| crystal | space group | system | theory | result |
|---|---|---|---|---|
| V2WRh | P4/mmm | - | SevenNet-0 (machine-learned potential) | formation energy from the elements -0.25 eV atom⁻¹ |
| (100)-oriented TiCo2NiSi2 surface | Pmn21 | 7.2 Å thick | OFR2 | WF 4.58 eV |